Simulation summary

At the r2SCAN meta-GGA level, TiNiIr [P63/mmc] shows a first-neighbor distance r(Ti–Ni) of 2.39 angstrom and a NN Ir–Ir separation of 2.65 angstrom. According to r2SCAN meta-GGA, Mn2Pt5Zn [Pbam] has a first-neighbor distance r(Pt–Zn) of 2.64 angstrom and a first-neighbor distance r(Mn–Pt) of 2.70 angstrom. According to r2SCAN+rVV10, C24H26Cl2CoN4O16 [P-1] has a first-neighbor distance r(O–Cl) of 1.44 angstrom and a first-neighbor distance r(Co–O) of 2.06 angstrom. According to r2SCAN meta-GGA, NbFeB2 [Pnma] has a NN B–B separation of 1.80 angstrom, a first-neighbor distance r(Fe–B) of 2.07 angstrom and a first-neighbor distance r(Nb–B) of 2.42 angstrom. According to r2SCAN meta-GGA, Cs3NpF6 [C2/m] has a first-neighbor distance r(Np–F) of 2.31 angstrom and a first-neighbor distance r(Cs–F) of 2.91 angstrom. At the r2SCAN meta-GGA level, LiYbW2O8 [P2/c] shows a first-neighbor distance r(W–O) of 1.78 angstrom, a first-neighbor distance r(Li–O) of 2.03 angstrom and a first-neighbor distance r(Yb–O) of 2.19 angstrom. According to r2SCAN+U, CaMnAs2O7 [P21/c] has a first-neighbor distance r(As–O) of 1.66 angstrom, a first-neighbor distance r(Mn–O) of 2.06 angstrom and a first-neighbor distance r(Ca–O) of 2.32 angstrom. According to r2SCAN meta-GGA, CuZnAs [F-43m] has a first-neighbor distance r(Cu–As) of 2.49 angstrom and a first-neighbor distance r(Cu–Zn) of 2.49 angstrom.